DFT (r2SCAN) gives Pd4Ni [R-3m] (spins ferromagnetic) a computed Eg of 0.0 eV. DFT (PBEsol) predicts that Ca3Ta2O3Se4 [P63] has a computed Eg of 0.0 eV.